First-principles data

Within HSE06 ΔSCF, an O atom (bonded to 2 Si at 1.61 Å with an angle of 128°; 2.3 Å from the defect's centre; 0.1 Å into the amorphous SiO2 from the interface) at a regular Si-Si bond with added Cl (charge 0; spin moment 1 μB; 1.0 Å into the Si from the interface) in a stack of SiO2/Si(001) (model 2) (remark: atoms' shifts narrowly missed their lab check; one small model of the interface; the mean of any spin-split line; the named bond stays whole, and another breaks) is found to have an O 1s chemical shift from the average binding energy in the bulk-like region of the amorphous SiO2 in the absence of the defect of -0.64 eV.

Within PBEsol, the band of the symmetric N-H stretch of weakly hydrogen-bonded NH2 bonded to Hf and Si (2 modes per cell) at the reacting site after the step N-H* + N-HfCl3* → (N)2HfCl2* + HCl (earlier: HfCl4 binds at N-H and loses Cl as HCl) on (0001)-oriented β-Si3N4 with 6.0 NH2 and 6.0 NH surface species per nm² (1.5 nm² supercell) (remark: not checked against measurements; another conformer than in r2SCAN+rVV10; the product may have lower forms) is found to have a per-cell infrared absorption intensity for light polarized normal to the surface of 17 km/mol.

the reaction Al(CH3)3* → Al(CH3)2* + CH3* on Al-terminated γ-TiAl(110) precovered with 8.8 CH3 per nm² (1.37 nm² surface supercell) was studied in harmonic transition-state theory on RPBE//rev-vdW-DF2 (remark: the surface itself rearranges; an adsorbed state may be short-lived; it may split as it lands; the layer has a lower arrangement that the search missed; the saddle has no imaginary mode on a rigid slab; the layer rearranges into a higher form than its reference, and a lower one may exist; the search may have missed a lower arrangement of the layer; may include a further rebuilding of the surface; the layer is metastable; may be too fast, as any rise to the separated fragments isn't counted; the reactant is unbound in this method, so this means little), where its log10(kf/s⁻¹) at 200 °C equals -32.7, its log10(kf/s⁻¹) at 300 °C equals -25.4 and its log10(kf/s⁻¹) at 400 °C equals -20.4.

Brittle cleavage parallel to the (100) crystallographic plane of tetragonal CuAl2 (copper dialuminide) (space group I4/mcm) (C16 structure, cut through one atomic plane with its atoms split between the two sides, Al-terminated on both sides) was studied in r2SCAN+rVV10 on r2SCAN geometries (remark: not checked against measurements; this cut was chosen for its relaxed work, and a flat one may break fewer bonds), where its sum of the unrelaxed surface energies of the two cleavage faces (γ1 + γ2) equals 3.70 J m-2 and its ideal cleavage strength (rigid separation, estimated at the opening where the r2SCAN stress peaks) equals 20.0 GPa.

the product complex of the gas-phase ligand exchange Sn(N(CH3)2)4 + AlCl3 → Sn(N(CH3)2)3Cl + Al(N(CH3)2)Cl2 (spin-zero state) was studied in PBE0-D3(BJ)//ωB97X-D3(BJ) (remark: not checked against measurements), where its H − H(separated reactants) at 298 K equals -234.0 kJ/mol.

An O atom (bonded to 3 In; 3.91 Å from the defect) at interstitial H (charge -1; as H on metal; nearest metals Ga at 1.6 Å, In at 2.1 Å, In at 2.9 Å, Zn at 3.4 Å and Ga at 3.7 Å) in amorphous InGaZnO_x (In/Ga/Zn molar ratio 2/1/3) was studied in r2SCAN (remark: not checked against measurements; a learned potential made the glass; usually not the lowest form at this charge; includes a lasting rearrangement of the glass; without the cell's charged background, about 0.2 eV higher per unit of positive charge; with the core hole its sign may differ), where its O 1s XPS binding energy shift (initial-state approximation) referenced to the mean of all O sites in the defect-free film equals -0.86 eV and its O 1s BE shift (initial state only, same atom, defective minus pristine) equals -0.67 eV.

cubic CoSi (cobalt monosilicide) (space group P213) (B20 structure, relaxed shear on (001) along [100]) was studied in r2SCAN (remark: this method missed its lab check), where its theoretical shear strength at the first true-stress peak equals 18.8 GPa and its ratio of ideal shear strength to shear modulus equals 0.139.

Within DD-PBE0 on HSE06 geometries, the H_{i}–O_{P} center in ZB indium(III) phosphide (charge +1, spin 1/2, about C3v symmetry, nucleus: In with 4 P at 2.55 to 2.56 Å, 6.19 Å from the atom with the most spin, mean of 3 alike) (remark: this charge is never the stable one; the isotropic part lacks core polarization) is found to have an isotropic part of the ¹¹⁵In hyperfine interaction of 90.9 MHz and a ¹¹⁵In dipolar hyperfine coupling T (A∥ = A_iso + 2T) of 6.29 MHz.